Computed values

crystal  space group  system  functional  remark  E_f [eV]
Ga3Al2B3P8  P222  neutral O interstitial, 32-atom cell, from the pure elements  DFT (LDA)  doubtful: it includes the strain energy of another functional's geometry  -2.80
AsAuK2S4  P21/m  neutral vacancy on the K sublattice (11-fold site), 32-site supercell, all Δμ = 0 relative to the elemental phases  DFT-r2SCAN  -  4.10
Co7Mn  Fm-3m  neutral vacancy on the Co sublattice (next to 10 Co and 2 Mn), 32-atom simulation cell, Co-rich chemical potentials  r2SCAN+rVV10  -  1.87
Mo11W  Immm  neutral vacancy on the Mo sublattice (site 3 of 5), 24-atom simulation cell, Mo-rich chemical potentials  DFT-PBEsol  -  3.25
CdIn4Sb4Se  Cm  neutral Sb antisite on the In site (site 4 of 4), 30-site supercell, all Δμ = 0 relative to the elemental phases  DFT-r2SCAN  doubtful: it includes the strain energy of another functional's geometry  1.86
Zr2In  P63/mmc  neutral Zr vacancy (14-fold site), 36-atom cell, Zr-rich  r2SCAN+D3(BJ)  doubtful: it includes the strain energy of another functional's geometry  1.98
CaLaPt4Sn2  P-6m2  neutral vacancy on the La sublattice, 32-site supercell, all Δμ = 0 relative to the elemental phases  DFT-PBEsol  -  4.48
SeTeZn2  R3m  neutral Te antisite on the Zn site (next to 1 Se and 3 Te), 28-site supercell, all Δμ = 0 relative to the elemental phases  DFT-r2SCAN  -  3.42
Al5CoCu3Ni  P4mm  neutral vacancy on the Cu sublattice (site 1 of 3), 40-site supercell, all Δμ = 0 relative to the elemental phases  rMS-RPBEl  doubtful: it includes the strain energy of another functional's geometry  0.48
Al3CuY3  P-1  neutral vacancy on the Cu sublattice, 28-site supercell, all Δμ = 0 relative to the elemental phases  DFT (LDA)  doubtful: it includes the strain energy of another functional's geometry  1.79
AtBaH  P4/nmm  neutral vacancy on the Ba sublattice, 24-site supercell, all Δμ = 0 relative to the elemental phases  PET-MAD-S 1.6 (machine-learned potential)  -  6.31
CMo4N7Zr4  Pm  neutral vacancy on the Mo sublattice (site 1 of 4), 32-site supercell, all Δμ = 0 relative to the elemental phases  DFT-HSE06  doubtful: it includes the strain energy of another functional's geometry  0.07